gaseous AlH2Et, name: ethyldihydridoaluminium by CCSD(T)//ωB97X-D3(BJ) (remark: not checked against measurements) → adiabatic electron affinity (AEA) 0.24 eV, anion VDE 0.88 eV
silicon-I, As–C complex (As_Si–C_i), charge 0, spin 1/2, about Cs symmetry, nucleus: Si with 4 Si at 2.35 to 2.36 Å, 5.38 Å from the atom with the most spin, mean of 2 alike by DD-PBE0 on HSE06 geometries (remark: sensitive to the k-mesh; the isotropic part lacks core polarization) → isotropic hyperfine interaction with the ²⁹Si nucleus -9.53 MHz, anisotropic ²⁹Si hyperfine constant b (A∥ = a + 2b) -1.26 MHz
short-circuited Mo(110)/Hf0.5Zr0.5O2(001)/Mo(110) capacitor with a polar Pca2_1 film, 8 cation planes thick, ordered alloy, bcc Mo strained to fit the film, abrupt single-domain model, polarization counted from cubic fluorite, with 1/2 N added for each outermost cation at its top interface, at the top electrode by r2SCAN+rVV10 (remark: this method missed its lab check; includes any change in the interface's bonding) → Φn(P away from electrode) − Φn(P toward electrode) -0.08 eV, change in electron Schottky barrier height on polarization reversal, scaled to a thick film (P away from minus toward the electrode) -0.08 eV, effective interfacial screening length -0.007 angstrom
hydroxylated (101) face of α-cristobalite (SiO2) bearing 4.9 Q³ silanols per nm², etch step (*O)3Si(SH) + HF(g) → (*O)3SiF + H2S(g) (HF replacing SH), A_cell = 1.63 nm² by transition-state theory on HSE06-D3(BJ)//r2SCAN+rVV10 with a CCSD(T) cluster correction (remark: r2SCAN+rVV10 missed its lab check on barriers) → log₁₀ of the barrier-crossing rate (s⁻¹ per free site) from the gas phase at 25 °C and 1 Torr -17.7, log₁₀ of the barrier-crossing rate (s⁻¹ per free site) from the gas phase at 250 °C and 1 Torr -8.9, log₁₀ of the barrier-crossing rate (s⁻¹ per free site) from the gas phase at 600 °C and 1 Torr -4.2, log10 of the rate constant in s⁻¹ for reaction from the adsorbed state at 25 °C -14.5, log10 of the rate constant in s⁻¹ for reaction from the adsorbed state at 250 °C -3.0, log10 of the rate constant in s⁻¹ for reaction from the adsorbed state at 600 °C 3.2
a-InGaZnO4 (cooling rate 270 K/ps), O atom (bonded to 1 In, 1 Ga and 1 Zn; to 2 In, 1 Ga and 1 Zn without the defect; 2.32 Å from the defect) at interstitial H (charge -1; as a hydroxyl; nearest metals Zn at 2.5 Å, In at 2.5 Å, In at 2.7 Å, Zn at 2.7 Å and Zn at 2.8 Å) by LAK on r2SCAN geometries (remark: such values missed their lab check; a learned potential made the glass; the structure isn't a minimum in HSE06; it may ionize in a larger cell; metals trap two of the electrons, and in HSE06 such forms are almost never as stable as charge +1; includes a lasting rearrangement of the glass) → C_Q(¹⁷O) 3.54 MHz
wurtzite aluminum nitride, vacancy–H complex (V_Al–H_i), charge +1, spin 3/2, about Cs symmetry, nucleus: N with 4 Al at 1.89 Å, 2.88 Å from the atom with the most spin, mean of 2 alike by DD-PBE0 on HSE06 geometries (remark: a state with opposed spins is lower; the ground state is unsure) → ¹⁴N Fermi contact hyperfine constant 1.22 MHz, dipolar hyperfine coupling T of ¹⁴N (A∥ = A_iso + 2T) 0.88 MHz, quadrupolar coupling constant CQ for nitrogen-14 0.18 MHz, spin density integrated over the atom's Voronoi cell 0.044 electrons
SiO2 on Si(001) (model 2), O atom (bonded to 2 Si at 1.64 to 1.71 Å with an angle of 134°; 2.8 Å from the defect's centre; 2.1 Å into the Si from the interface) at a regular Si-Si bond with added H (charge +1; 1.9 Å into the Si from the interface) in a stack by PBEsol ΔSCF on HSE06 geometries (remark: atoms' shifts narrowly missed their lab check; one small model of the interface) → O 1s CLS vs. the same atom with the defect absent 0.64 eV, contribution of initial-state effects to the oxygen 1s XPS shift compared with the same atom without the defect 0.62 eV, final-state (screening) contribution to the O 1s binding energy shift relative to the same atom in the defect-free structure 0.02 eV
monoclinic hafnium(IV) oxide (P2_1/c, no. 14), technetium substitutional on hafnium, net spin 1 μB at charge -2 and 0 μB at charge -3 by r²SCAN (remark: one charge is never the lowest (negative U)) → mass-weighted structural difference ΔQ = (Σ mi ΔR_i²)^½ between charge states -2 and -3 6.87 amu^½ Å, largest atomic displacement between the -2 and -3 charge states 0.81 angstrom
the reaction BH2N(CH3)2* → N(CH3)2* + BH2* on Mo(110) by harmonic transition-state theory on optB88-vdW//rev-vdW-DF2 (remark: the same calculation in rev-vdW-DF2 missed its lab check on barriers) → log10 of the forward rate coefficient in s⁻¹ at 200 °C 1.9, log10 of the forward rate coefficient in s⁻¹ at 300 °C 4.0, log10 of the forward rate coefficient in s⁻¹ at 400 °C 5.6, 300 °C reverse rate constant per site at unit coverages, log10(k/s⁻¹) 5.2, log10 of the reactive sticking probability at 300 °C 0.0
decomposition of adsorbed CCHCHCCHC to adsorbed CCHCHC and adsorbed CHC on the Rh(111) surface by rev-vdW-DF2 → length of the breaking C-C bond at the TS 1.95 angstrom, imaginary frequency of the transition state (magnitude, rigid slab) 369 1/cm, Bader charge on the adsorbate in the transition state (net) -0.94 e, zero-point energy correction to the forward activation energy -0.10 eV
gaseous SnCl3(O2CH)⁺, doublet, rearranged, cation of: trichloro(formato)tin by ωB97X-D3(BJ) → shortest tin–chlorine distance 2.230 angstrom, shortest tin–oxygen distance 2.061 angstrom
antipolar orthorhombic (Pbca) HfO2 with Al on 12.5% of the cation sites, Ce on 6.25% of the cation sites and compensating vacancies on 3.12% of the O sites, stress-free, one quasi-random Hf26Al4Ce2O62 cell by HSE06 on r2SCAN+rVV10 geometries (remark: not checked against measurements) → energy referenced to the polar Pca21 structure -1.0 meV per formula unit